Relaxed structures from a DFT study of Cd on Ge's site in Ge (Fd-3m)

They can include metastable forms and reference structures, such as a clean host or a free molecule. Learned potentials proposed many of the starting structures, and made any amorphous part.

A periodic cell (CdGe255, charge -2), relaxed in HSE06:
256
Lattice="-11.372 11.372 11.372 11.372 -11.372 11.372 11.372 11.372 -11.372" pbc="T T T"
Ge 9.915 12.759 -9.915
Ge 8.523 8.531 -8.524
Ge 11.329 11.356 -8.513
Ge 8.513 14.173 -8.513
Ge 7.106 7.105 -7.106
Ge 12.793 7.112 -7.108
Ge 9.958 9.925 -7.082
Ge 7.081 12.801 -7.082
Ge 8.526 5.683 -5.681
Ge 14.212 5.688 -5.69
Ge 5.681 8.525 -5.681
Ge 11.367 8.508 -5.665
Ge 8.523 11.367 -5.688
Ge 5.665 14.21 -5.665
Ge 7.102 4.264 -4.263
Ge 12.795 4.263 -4.263
Ge 4.26 7.103 -4.26
Ge 7.106 9.949 -4.262
Ge 9.951 7.092 -4.249
Ge 4.249 12.794 -4.249
Ge 8.523 2.841 -2.842
Ge 14.22 2.845 -2.842
Ge 5.673 5.676 -2.833
Ge 11.371 5.676 -2.833
Ge 2.832 8.516 -2.833
Ge 8.526 8.524 -2.84
Ge 5.681 11.369 -2.84
Ge 2.832 14.215 -2.833
Ge 7.098 1.422 -1.421
Ge 12.797 1.426 -1.416
Ge 18.504 1.425 -1.417
Ge 4.238 4.26 -1.417
Ge 9.946 4.26 -1.416
Ge 15.645 4.264 -1.421
Ge 1.417 7.082 -1.417
Ge 7.102 7.106 -1.421
Ge 12.795 7.106 -1.42
Ge 4.263 9.946 -1.421
Ge 9.951 9.951 -1.423
Ge 1.416 12.79 -1.416
Ge 7.108 12.794 -1.423
Ge 4.263 15.638 -1.42
Ge 1.42 18.488 -1.421
Ge 8.523 0.001 -0.001
Ge 14.22 0.001 0.002
Ge 19.885 -0.016 0.043
Cd 0.001 2.842 -0.001
Ge 5.672 2.843 0
Ge 11.371 2.843 0
Ge 17.071 2.843 0.001
Ge 2.858 5.702 0.043
Ge 8.523 5.685 0.002
Ge 14.22 5.685 -0.001
Ge -0.001 8.515 0
Ge 5.706 8.55 0.005
Ge 11.371 8.529 0
Ge 2.841 11.367 0.002
Ge 8.538 11.382 0
Ge -0.001 14.215 0
Ge 5.685 14.215 0
Ge 2.841 17.063 -0.001
Ge -0.001 19.915 0
Ge 1.417 -1.396 1.418
Ge 7.102 -1.421 1.422
Ge 12.795 -1.421 1.421
Ge 4.238 1.426 1.418
Ge 9.946 1.426 1.417
Ge 15.645 1.422 1.422
Ge 7.098 4.264 1.422
Ge 12.797 4.259 1.417
Ge -1.418 7.082 1.418
Ge 4.29 7.133 1.414
Ge 9.948 7.106 1.421
Ge 1.421 9.941 1.421
Ge 7.122 9.965 1.421
Ge -1.417 12.79 1.417
Ge 4.263 12.791 1.421
Ge 1.416 15.64 1.417
Ge -1.422 18.488 1.422
Ge 1.456 4.299 1.457
Ge 2.832 -2.831 2.833
Ge 8.526 -2.839 2.84
Ge 14.211 -2.848 2.846
Ge 5.673 0.01 2.833
Ge 11.371 0.01 2.833
Ge 17.06 -0.005 2.848
Ge 8.523 2.845 2.842
Ge 14.22 2.841 2.842
Ge 5.683 5.691 2.848
Ge 11.371 5.676 2.833
Ge -2.834 8.517 2.833
Ge 2.847 8.526 2.848
Ge 8.531 8.533 2.846
Ge 14.217 8.525 2.841
Ge 0.001 11.366 2.842
Ge 5.69 11.375 2.846
Ge -2.833 14.215 2.833
Ge 2.832 14.215 2.833
Ge -0.002 17.063 2.842
Ge 5.681 17.06 2.841
Ge 2.858 2.885 2.859
Ge 0.041 5.701 2.859
Ge 9.951 -1.407 4.25
Ge 1.417 1.425 4.239
Ge -1.418 4.26 4.239
Ge -4.25 12.794 4.25
Ge 7.106 -4.264 4.263
Ge 12.793 -4.266 4.27
Ge 4.26 -1.418 4.261
Ge 15.634 -1.423 4.266
Ge 7.102 1.421 4.264
Ge 12.795 1.422 4.264
Ge 4.289 4.256 4.29
Ge 9.948 4.263 4.264
Ge 15.64 4.264 4.264
Ge -4.261 7.103 4.261
Ge 1.413 7.133 4.29
Ge 7.109 7.108 4.266
Ge 12.792 7.092 4.25
Ge -1.422 9.946 4.264
Ge 4.265 9.952 4.266
Ge 9.95 9.951 4.27
Ge 1.42 12.791 4.264
Ge 7.108 12.793 4.27
Ge -1.421 15.638 4.264
Ge 4.249 15.636 4.25
Ge 8.524 -5.681 5.689
Ge 14.204 -5.696 5.699
Ge 5.681 -2.839 5.682
Ge 11.367 -2.823 5.666
Ge 2.832 0.01 5.674
Ge 8.526 0.003 5.682
Ge 14.211 -0.003 5.691
Ge -0.001 2.843 5.673
Ge 5.706 2.847 5.707
Ge 11.371 2.843 5.686
Ge -2.834 5.676 5.674
Ge 2.847 5.691 5.684
Ge 8.531 5.688 5.691
Ge 14.217 5.683 5.682
Ge -5.683 8.525 5.682
Ge 0.004 8.549 5.707
Ge 5.689 8.533 5.69
Ge 11.376 8.508 5.666
Ge -2.841 11.369 5.682
Ge 2.845 11.375 5.691
Ge 8.538 11.382 5.699
Ge -5.666 14.21 5.666
Ge -0.001 14.215 5.686
Ge 5.665 14.219 5.666
Ge 12.789 -7.112 7.134
Ge 4.262 -4.264 7.107
Ge 9.958 -4.239 7.082
Ge 1.421 -1.421 7.103
Ge 7.106 -1.42 7.107
Ge 12.793 -1.426 7.109
Ge -1.422 1.422 7.099
Ge 4.263 1.421 7.103
Ge 9.951 1.419 7.109
Ge -4.264 4.264 7.103
Ge 1.42 4.264 7.099
Ge 7.122 4.264 7.123
Ge 12.792 4.266 7.109
Ge -7.107 7.105 7.107
Ge -1.422 7.106 7.103
Ge 4.265 7.108 7.11
Ge 9.95 7.112 7.109
Ge -4.263 9.949 7.107
Ge 12.785 9.925 7.082
Ge 1.42 9.965 7.123
Ge 7.111 9.954 7.112
Ge -7.082 12.801 7.082
Ge -1.424 12.794 7.109
Ge 4.269 12.793 7.109
Ge 7.081 15.628 7.082
Ge 8.513 -8.487 8.514
Ge 5.688 -5.681 8.525
Ge 11.329 -5.67 8.514
Ge 2.84 -2.839 8.527
Ge 8.524 -2.846 8.524
Ge -0.002 0.001 8.524
Ge 5.681 0.003 8.527
Ge 11.37 -0.006 8.53
Ge -2.843 2.841 8.524
Ge 2.841 2.845 8.524
Ge 8.538 2.843 8.539
Ge -5.682 5.683 8.527
Ge 0.001 5.685 8.524
Ge 5.69 5.688 8.532
Ge 11.373 5.691 8.53
Ge -8.525 8.531 8.525
Ge -2.841 8.525 8.527
Ge 2.845 8.533 8.532
Ge 8.538 8.541 8.539
Ge -5.689 11.367 8.525
Ge -0.001 11.382 8.539
Ge 5.698 11.382 8.539
Ge -8.514 14.173 8.513
Ge 9.915 -7.073 9.916
Ge 1.416 1.426 9.947
Ge -1.417 4.259 9.947
Ge 4.263 4.263 9.949
Ge 1.42 7.106 9.949
Ge -9.915 12.757 9.915
Ge 7.082 -4.239 9.959
Ge 4.249 -1.407 9.952
Ge 9.95 -1.431 9.951
Ge 7.108 1.419 9.952
Ge 9.955 4.268 9.956
Ge -4.25 7.092 9.952
Ge 7.108 7.112 9.951
Ge -7.083 9.925 9.959
Ge -1.424 9.951 9.952
Ge 4.268 9.951 9.951
Ge 9.954 9.976 9.955
Ge 8.513 -5.671 11.33
Ge -8.514 11.356 11.331
Ge 5.665 -2.823 11.368
Ge 2.832 0.01 11.372
Ge 8.529 -0.006 11.371
Ge -0.001 2.843 11.372
Ge 5.685 2.843 11.372
Ge -2.834 5.676 11.372
Ge 2.832 5.676 11.372
Ge 8.529 5.691 11.374
Ge -5.666 8.508 11.368
Ge -0.001 8.529 11.372
Ge 5.665 8.508 11.377
Ge 7.132 -7.112 12.79
Ge 4.269 -4.266 12.794
Ge 1.42 -1.421 12.796
Ge 7.108 -1.426 12.794
Ge -1.417 1.426 12.798
Ge 4.263 1.422 12.796
Ge -4.264 4.263 12.796
Ge 1.416 4.26 12.798
Ge 7.108 4.266 12.793
Ge -7.109 7.112 12.794
Ge -1.421 7.106 12.796
Ge 4.249 7.092 12.793
Ge 7.081 9.925 12.786
Ge 5.697 -5.696 14.206
Ge 0.001 0.001 14.221
Ge 5.69 -0.003 14.212
Ge -2.843 2.845 14.221
Ge 2.841 2.841 14.221
Ge -0.002 5.685 14.221
Ge 5.681 5.683 14.218
Ge 4.265 -1.423 15.635
Ge 1.421 1.422 15.646
Ge -1.422 4.264 15.646
Ge 4.263 4.264 15.642
Ge 2.847 -0.005 17.061
Ge -0.001 2.843 17.072
Ge -1.418 1.425 18.506
Ge 0.041 -0.016 19.886

A periodic cell (CdGe255, net moment 2 μB), relaxed in r2SCAN:
256
Lattice="-11.352 11.352 11.352 11.352 -11.352 11.352 11.352 11.352 -11.352" pbc="T T T"
Ge 8.505 8.509 -8.506
Ge 11.304 11.326 -8.488
Ge 8.485 14.143 -8.486
Ge 12.768 7.098 -7.095
Ge 9.93 9.902 -7.064
Ge 7.062 12.768 -7.063
Ge 8.515 5.674 -5.674
Ge 14.187 5.676 -5.677
Ge 5.674 8.512 -5.674
Ge 11.348 8.492 -5.654
Ge 8.505 11.344 -5.671
Ge 5.652 14.186 -5.653
Ge 7.098 4.257 -4.259
Ge 12.77 4.257 -4.256
Ge 4.256 7.095 -4.257
Ge 7.091 9.93 -4.251
Ge 12.768 9.933 -4.26
Ge 9.93 12.768 -4.261
Ge 7.094 15.606 -4.26
Ge 9.932 7.08 -4.242
Ge 4.241 12.771 -4.241
Ge 8.513 2.837 -2.837
Ge 14.19 2.839 -2.838
Ge 5.679 5.677 -2.839
Ge 11.352 5.667 -2.828
Ge 17.026 5.675 -2.837
Ge 2.838 8.517 -2.838
Ge 8.515 8.512 -2.836
Ge 5.673 11.353 -2.836
Ge 2.828 14.19 -2.828
Ge 2.837 19.864 -2.837
Ge 7.095 1.419 -1.419
Ge 12.773 1.42 -1.416
Ge 18.462 1.415 -1.403
Ge 4.259 4.261 -1.423
Ge 9.931 4.252 -1.414
Ge 15.61 4.255 -1.417
Ge 1.423 7.097 -1.422
Ge 7.098 7.097 -1.419
Ge 12.77 7.094 -1.418
Ge 4.258 9.936 -1.418
Ge 9.934 9.934 -1.42
Ge 1.414 12.77 -1.414
Ge 7.095 12.773 -1.42
Ge 4.256 15.609 -1.418
Ge 1.416 18.449 -1.417
Ge 8.513 0 0
Ge 14.191 0 0.001
Ge 19.837 -0.028 0.048
Cd -0.011 2.827 0.011
Ge 5.673 2.839 -0.001
Ge 11.351 2.837 0.001
Ge 17.03 2.836 0.003
Ge 2.872 5.71 0.01
Ge 8.513 5.676 0.001
Ge 14.19 5.676 -0.001
Ge 0.001 8.512 -0.001
Ge 5.698 8.536 -0.002
Ge 11.351 8.514 0
Ge 2.837 11.351 0.001
Ge 8.522 11.36 -0.002
Ge -0.001 14.19 0.001
Ge 5.676 14.19 0
Ge 2.837 17.029 -0.001
Ge -0.003 19.869 0.002
Ge 1.403 -1.403 1.423
Ge 7.094 -1.419 1.418
Ge 12.771 -1.418 1.418
Ge 4.251 1.423 1.416
Ge 9.932 1.422 1.416
Ge 15.612 1.416 1.422
Ge 1.496 4.334 1.449
Ge 7.095 4.257 1.42
Ge 12.773 4.255 1.418
Ge -1.416 7.089 1.416
Ge 4.291 7.129 1.419
Ge 9.933 7.095 1.418
Ge 1.419 9.933 1.42
Ge 7.109 9.948 1.42
Ge -1.417 12.77 1.416
Ge 4.256 12.772 1.418
Ge 1.416 15.612 1.418
Ge -1.422 18.451 1.422
Ge 21.241 1.378 1.46
Ge 2.83 -2.831 2.834
Ge 8.515 -2.837 2.837
Ge 5.673 0.002 2.837
Ge 11.354 0.008 2.83
Ge 17.022 -0.008 2.846
Ge 2.843 2.849 2.847
Ge 8.513 2.839 2.839
Ge 14.191 2.837 2.838
Ge 0.011 5.68 2.847
Ge 5.676 5.678 2.839
Ge 11.35 5.672 2.834
Ge -2.837 8.512 2.837
Ge 2.839 8.514 2.839
Ge 8.515 8.515 2.837
Ge 14.189 8.512 2.837
Ge 0 11.352 2.838
Ge 5.677 11.353 2.837
Ge -2.83 14.193 2.83
Ge 2.833 14.188 2.834
Ge -0.001 17.03 2.838
Ge 5.673 17.028 2.837
Ge 9.932 -1.405 4.243
Ge 1.403 1.416 4.241
Ge -1.423 4.241 4.241
Ge -4.243 12.77 4.243
Ge 7.092 -4.255 4.254
Ge 12.77 -4.255 4.254
Ge 4.252 -1.416 4.254
Ge 15.602 -1.422 4.26
Ge 7.094 1.42 4.257
Ge 12.771 1.42 4.257
Ge 4.272 4.259 4.272
Ge 9.933 4.257 4.258
Ge 15.611 4.255 4.258
Ge -4.254 7.09 4.254
Ge 1.42 7.11 4.272
Ge 7.098 7.098 4.26
Ge 12.773 7.087 4.25
Ge -1.419 9.932 4.257
Ge 4.259 9.937 4.26
Ge 9.933 9.933 4.258
Ge 1.418 12.772 4.258
Ge 7.095 12.772 4.258
Ge -1.418 15.61 4.257
Ge 4.248 15.612 4.25
Ge -4.261 18.441 4.26
Ge 8.513 -5.675 5.676
Ge 14.19 -5.675 5.673
Ge 5.674 -2.837 5.675
Ge 11.354 -2.817 5.655
Ge 2.83 0.005 5.669
Ge 8.515 0.001 5.675
Ge 14.187 0.001 5.678
Ge -0.003 2.836 5.673
Ge 5.686 2.836 5.687
Ge 11.352 2.838 5.676
Ge -2.834 5.669 5.669
Ge 2.837 5.675 5.678
Ge 8.515 5.676 5.678
Ge 14.189 5.674 5.675
Ge -5.676 8.512 5.675
Ge -0.003 8.525 5.687
Ge 5.676 8.515 5.678
Ge 11.349 8.503 5.666
Ge -2.837 11.353 5.675
Ge 2.837 11.354 5.678
Ge 8.515 11.354 5.679
Ge -5.655 14.193 5.654
Ge -0.001 14.191 5.676
Ge 5.664 14.188 5.665
Ge 12.775 -7.091 7.093
Ge 4.253 -4.255 7.093
Ge 9.932 -4.224 7.062
Ge 7.092 -1.415 7.093
Ge 12.77 -1.416 7.094
Ge 4.253 1.419 7.092
Ge 9.933 1.42 7.095
Ge 1.416 4.255 7.093
Ge 7.102 4.26 7.103
Ge 12.77 4.257 7.096
Ge -7.093 7.091 7.093
Ge -1.419 7.091 7.092
Ge 4.259 7.097 7.099
Ge 9.932 7.098 7.099
Ge -4.254 9.93 7.093
Ge 1.421 9.94 7.103
Ge 7.098 9.936 7.1
Ge 12.772 9.918 7.081
Ge -7.062 12.771 7.062
Ge -1.419 12.772 7.095
Ge 4.259 12.771 7.099
Ge 7.079 15.611 7.08
Ge 8.504 -8.504 8.509
Ge 11.343 -5.643 8.482
Ge 2.835 -2.836 8.514
Ge 8.513 -2.838 8.513
Ge -0.001 0 8.512
Ge 5.673 0.002 8.514
Ge 11.35 -0.001 8.515
Ge -2.838 2.837 8.512
Ge 2.837 2.839 8.513
Ge 8.518 2.837 8.519
Ge -5.675 5.674 8.514
Ge 0 5.676 8.513
Ge 5.677 5.676 8.516
Ge 11.352 5.677 8.514
Ge -2.837 8.512 8.514
Ge 2.837 8.515 8.516
Ge 8.518 8.521 8.521
Ge -5.676 11.352 8.513
Ge -0.002 11.356 8.519
Ge 5.681 11.356 8.521
Ge -8.48 14.181 8.481
Ge 9.899 -7.018 9.857
Ge 7.079 -4.242 9.932
Ge 4.248 -1.412 9.931
Ge 9.932 -1.419 9.933
Ge 1.416 1.421 9.93
Ge 7.094 1.42 9.933
Ge -1.418 4.255 9.93
Ge 4.255 4.256 9.934
Ge 9.934 4.26 9.936
Ge -4.25 7.087 9.931
Ge 1.418 7.094 9.934
Ge 7.094 7.098 9.936
Ge -7.08 9.918 9.932
Ge -1.419 9.932 9.933
Ge 4.259 9.932 9.936
Ge 9.929 9.949 9.949
Ge -9.856 12.741 9.857
Ge 8.504 -5.671 11.342
Ge -8.509 11.343 11.341
Ge 5.664 -2.827 11.354
Ge 2.833 0.005 11.354
Ge 8.513 0 11.352
Ge -0.001 2.837 11.352
Ge 5.676 2.839 11.352
Ge -2.834 5.671 11.354
Ge 2.828 5.666 11.352
Ge 8.514 5.678 11.353
Ge -5.666 8.503 11.354
Ge 0 8.514 11.352
Ge 5.652 8.491 11.356
Ge 7.11 -7.11 12.775
Ge 4.259 -4.26 12.771
Ge 1.418 -1.419 12.77
Ge 7.095 -1.419 12.77
Ge -1.416 1.422 12.772
Ge 4.256 1.42 12.77
Ge -4.258 4.257 12.77
Ge 1.414 4.252 12.772
Ge 7.095 4.258 12.77
Ge -7.099 7.098 12.771
Ge -1.419 7.095 12.77
Ge 4.241 7.079 12.772
Ge 7.062 9.9 12.774
Ge 5.681 -5.683 14.186
Ge 0 0 14.191
Ge 5.677 0.001 14.189
Ge -2.839 2.839 14.191
Ge 2.837 2.837 14.191
Ge -0.002 5.676 14.191
Ge 5.673 5.674 14.189
Ge 2.835 8.512 14.189
Ge 4.259 -1.421 15.605
Ge 1.419 1.419 15.609
Ge -1.42 4.257 15.609
Ge 4.258 4.257 15.606
Ge 2.839 0 17.028
Ge 0.001 2.839 17.031
Ge -1.416 1.422 18.453
Ge 0.01 -0.009 19.862

A periodic cell (CdGe255, charge -1, net moment 1 μB), relaxed in r2SCAN:
256
Lattice="-11.352 11.352 11.352 11.352 -11.352 11.352 11.352 11.352 -11.352" pbc="T T T"
Ge 8.519 8.519 -8.515
Ge 7.103 7.103 -7.093
Ge 12.769 7.096 -7.093
Ge 9.934 9.935 -7.091
Ge 7.095 12.77 -7.093
Ge 8.515 5.679 -5.674
Ge 5.678 8.516 -5.674
Ge 11.352 8.514 -5.672
Ge 8.514 11.353 -5.672
Ge 7.096 4.258 -4.255
Ge 4.258 7.096 -4.255
Ge 9.933 7.098 -4.25
Ge 7.098 9.934 -4.25
Ge 5.663 11.356 -2.85
Ge 8.515 2.84 -2.835
Ge 5.678 5.679 -2.835
Ge 11.355 5.664 -2.85
Ge 2.839 8.516 -2.835
Ge 8.524 8.525 -2.823
Ge 7.103 1.421 -1.41
Ge 12.769 1.421 -1.418
Ge 18.444 1.418 -1.419
Ge 4.258 4.258 -1.418
Ge 9.933 4.264 -1.416
Ge 15.61 4.254 -1.42
Ge 1.42 7.103 -1.411
Ge 7.101 7.102 -1.412
Ge 12.768 7.081 -1.432
Ge 4.264 9.934 -1.416
Ge 9.944 9.944 -1.39
Ge 1.42 12.77 -1.418
Ge 7.081 12.769 -1.432
Ge 4.253 15.61 -1.42
Ge 1.417 18.444 -1.419
Ge 2.837 0.001 -0.002
Ge 8.519 -0.001 0.005
Ge 14.179 0.001 0.011
Ge 0.001 2.838 -0.002
Ge 5.678 2.84 0.002
Ge 11.352 2.842 0.001
Ge 17.03 2.836 0
Ge 2.839 5.679 0.002
Ge 8.524 5.691 0.011
Ge 14.195 5.675 -0.004
Ge -0.002 8.519 0.005
Ge 5.69 8.525 0.011
Ge 11.393 8.514 0
Ge 2.841 11.353 0.001
Ge 8.513 11.394 0
Ge 0 14.179 0.011
Ge 5.674 14.195 -0.004
Ge 2.835 17.031 0
Ge 1.413 -1.414 1.418
Ge 7.094 -1.419 1.42
Ge 12.765 -1.42 1.424
Ge 18.446 -1.418 1.419
Ge -1.415 1.414 1.418
Ge 4.256 1.419 1.42
Ge 9.934 1.423 1.421
Ge 15.607 1.42 1.421
Ge 1.419 4.257 1.42
Ge 7.098 4.264 1.42
Ge 12.77 4.264 1.419
Ge -1.42 7.095 1.42
Ge 4.264 7.098 1.42
Ge 9.944 7.124 1.43
Ge 1.422 9.935 1.421
Ge 7.123 9.944 1.43
Ge -1.421 12.766 1.424
Ge 4.263 12.771 1.419
Ge 1.42 15.608 1.421
Ge -1.419 18.447 1.419
Ge 2.827 -2.827 2.839
Ge 14.189 -2.84 2.84
Ge -0.001 -0.001 2.839
Ge 5.676 0 2.839
Ge 11.351 0 2.837
Ge 17.028 0.001 2.838
Ge -2.828 2.827 2.839
Ge 2.831 2.832 2.839
Ge 8.514 2.842 2.839
Ge 14.189 2.842 2.837
Ge 0 5.676 2.839
Ge 5.663 5.664 2.842
Ge 11.353 5.685 2.84
Ge 2.841 8.514 2.839
Ge 14.216 8.482 2.799
Cd 11.34 11.341 2.827
Ge 0 11.351 2.837
Ge 5.684 11.354 2.84
Ge -2.841 14.19 2.84
Ge 2.841 14.189 2.837
Ge 8.482 14.217 2.799
Ge 0 17.028 2.838
Ge 8.513 8.514 2.88
Ge 7.092 -4.257 4.256
Ge 4.255 -1.417 4.258
Ge 9.937 -1.42 4.252
Ge 15.608 -1.419 4.257
Ge 1.415 1.415 4.261
Ge 7.095 1.421 4.256
Ge 12.767 1.423 4.254
Ge 4.247 4.248 4.258
Ge -1.418 4.256 4.258
Ge 9.932 4.264 4.257
Ge 15.608 4.26 4.257
Ge -4.258 7.092 4.256
Ge 1.42 7.096 4.256
Ge 7.081 7.081 4.255
Ge 12.768 7.115 4.255
Ge -1.421 9.938 4.252
Ge 4.263 9.933 4.257
Ge 9.91 9.911 4.331
Ge 1.422 12.767 4.254
Ge 7.114 12.769 4.255
Ge -1.419 15.609 4.257
Ge 4.259 15.609 4.257
Ge 5.678 -2.838 5.674
Ge 11.353 -2.84 5.676
Ge 2.837 -0.001 5.68
Ge 8.524 0.001 5.666
Ge 14.183 0.001 5.67
Ge -0.002 2.837 5.68
Ge 5.672 2.835 5.677
Ge 11.35 2.842 5.675
Ge 17.024 2.839 5.674
Ge -2.839 5.679 5.674
Ge 2.835 5.673 5.677
Ge 8.509 5.675 5.682
Ge 14.182 5.684 5.669
Ge 0 8.525 5.666
Ge 5.674 8.51 5.682
Ge 11.312 8.482 5.703
Ge 8.482 11.313 5.703
Ge -2.84 11.353 5.676
Ge 2.841 11.351 5.675
Ge 0 14.184 5.67
Ge 5.683 14.182 5.669
Ge 2.839 17.025 5.674
Ge 12.766 -7.079 7.111
Ge 4.258 -4.259 7.092
Ge 9.931 -4.257 7.094
Ge 1.418 -1.419 7.102
Ge 7.111 -1.418 7.078
Ge 12.771 -1.419 7.095
Ge -1.42 1.419 7.102
Ge 4.256 1.419 7.098
Ge 9.934 1.42 7.094
Ge 15.599 1.42 7.086
Ge -4.259 4.258 7.092
Ge 1.418 4.257 7.098
Ge 7.093 4.254 7.097
Ge 12.77 4.26 7.095
Ge -1.419 7.112 7.078
Ge 4.253 7.093 7.097
Ge 9.936 7.061 7.129
Ge -4.258 9.932 7.094
Ge 1.42 9.935 7.094
Ge 7.06 9.936 7.129
Ge 12.759 9.922 7.086
Ge -7.08 12.766 7.111
Ge -1.419 12.771 7.095
Ge 4.259 12.771 7.095
Ge 9.922 12.76 7.086
Ge 1.419 15.6 7.086
Ge 5.677 -5.679 8.511
Ge 11.349 -5.664 8.526
Ge 2.843 -2.842 8.513
Ge 8.516 -2.838 8.511
Ge 0.001 0.002 8.523
Ge 5.7 -0.003 8.49
Ge 11.352 0.001 8.514
Ge -2.843 2.843 8.513
Ge 2.83 2.83 8.522
Ge 8.513 2.836 8.517
Ge 14.187 2.839 8.511
Ge -5.679 5.678 8.511
Ge -0.004 5.7 8.49
Ge 5.673 5.673 8.516
Ge 11.348 5.651 8.538
Ge -2.839 8.516 8.511
Ge 2.835 8.514 8.517
Ge 8.507 8.508 8.514
Ge 14.185 8.516 8.51
Ge -5.665 11.35 8.526
Ge 5.651 11.349 8.538
Ge 11.349 11.35 8.507
Ge 0 11.352 8.514
Ge 2.839 14.187 8.511
Ge 8.515 14.185 8.51
Ge 9.931 -7.097 9.933
Ge 7.098 -4.259 9.931
Ge 4.29 -1.416 9.899
Ge 9.932 -1.418 9.933
Ge 7.094 1.418 9.931
Ge 9.933 4.24 9.95
Ge -1.416 4.291 9.899
Ge 4.254 4.254 9.934
Ge -4.26 7.099 9.931
Ge 1.417 7.095 9.931
Ge 7.092 7.093 9.937
Ge -7.097 9.932 9.933
Ge -1.419 9.933 9.933
Ge 4.239 9.934 9.95
Ge 9.93 9.93 9.929
Ge 1.416 1.417 9.953
Ge 5.676 -2.844 11.346
Ge 2.864 -0.039 11.321
Ge -0.04 2.865 11.321
Ge -2.845 5.676 11.346
Ge 11.35 8.515 11.349
Ge 8.514 11.351 11.349
Ge 8.516 -5.679 11.352
Ge 8.51 -0.001 11.353
Ge 5.672 2.833 11.354
Ge 2.833 5.672 11.354
Ge 8.513 5.673 11.354
Ge -5.68 8.516 11.352
Ge -0.002 8.511 11.353
Ge 5.672 8.514 11.354
Ge 1.493 -1.441 12.749
Ge -1.442 1.493 12.749
Ge 7.111 -7.112 12.772
Ge 4.29 -4.291 12.775
Ge 7.09 -1.422 12.769
Ge 4.247 1.408 12.76
Ge 1.407 4.248 12.76
Ge -4.292 4.291 12.775
Ge 7.094 4.255 12.77
Ge -7.113 7.112 12.772
Ge -1.422 7.091 12.769
Ge 4.255 7.095 12.77
Ge 5.7 -5.701 14.187
Ge 8.51 -2.837 14.189
Ge 5.668 -0.002 14.188
Ge 2.847 2.847 14.189
Ge -5.701 5.7 14.187
Ge -0.003 5.669 14.188
Ge 5.687 5.688 14.188
Ge -2.838 8.511 14.189
Ge 4.247 -1.43 15.598
Ge 7.091 1.416 15.606
Ge -1.43 4.248 15.598
Ge 4.272 4.273 15.605
Ge 1.416 7.092 15.606
Ge 1.485 1.485 15.675
Ge 5.672 -2.836 17.023
Ge 2.846 -0.001 17.037
Ge -0.002 2.847 17.037
Ge 5.672 2.836 17.026
Ge -2.837 5.672 17.023
Ge 2.835 5.673 17.026
Ge 4.254 -4.256 18.444
Ge -4.256 4.254 18.444
Ge 2.835 2.836 19.863
Ge 1.416 1.416 21.282
